Task: estimate the HSE06+D3(BJ) result for C₄H₉PO₄S (Pc) (+3% uniaxial strain along [001]).
Answer: calculated lowest direct band-gap energy E_dir 5.443 eV and directionally averaged hole effective mass (harmonic mean) 1.825 m_0

Q: What does rev-vdW-DF2 give for SnHf₂S₄Se₂ (P3m1)?
A: The V/N is 23 Å^3/atom.

Task: estimate the PBEsol result for GaIn₂Sc₄N₇ (I4mm).
Answer: V/N 11 Å^3/atom

Task: estimate the PBEsol result for In₂Sc₂Al₃N₇ (I4/mmm) (+0.75% biaxial strain in the (001) plane).
Answer: calculated lowest direct band-gap energy E_dir 0.700 eV

Q: What does r2SCAN+rVV10 give for W2TiMoS8 (P3m1) (-1.6% biaxial strain in the (0001) plane)?
A: The E_strain is 8.718 meV/atom and the mean in-plane stress (negative in compression) is -4.730 GPa.

Q: What does r2SCAN give for Al₃PtY₄ (Pmm2)?
A: The V/N is 24 Å^3/atom.

Q: What does TASK give for CaLiBN₂ (I4̄m2)?
A: The calculated lowest direct band-gap energy E_dir is 4.938 eV.

Task: estimate the LDA result for Pb₄H₆Cl₁₀Si₄ (P1̄) (at 3 GPa).
Answer: calculated lowest direct band-gap energy E_dir 1.623 eV

Task: estimate the PET-OMat-S (machine-learned potential) result for Al₄NiY₂Ge₂ (I4/mmm) (-1.2% biaxial strain in the (110) plane).
Answer: V/N 18 Å^3/atom

Q: What does LDA give for SnLa₂SrO₆ (R3̄)?
A: The wavenumber of the lowest-lying optical phonon at the Brillouin zone centre (negative if imaginary) is 117.6 cm^-1.

Q: What does MACE-MPA-0 (machine-learned potential) give for Al₃Cr₄ (I4/mmm) (+1.6% biaxial strain in the (001) plane, other dimensions held)?
A: The E_strain is 6.849 meV/atom and the mean in-plane stress (negative in compression) is 5.019 GPa.

Task: estimate the PET-MAD-S 1.6 (machine-learned potential) result for SbGa₃P₄ (P3m1).
Answer: wavenumber of the lowest-lying optical phonon at the Brillouin zone centre (negative if imaginary) 32.14 cm^-1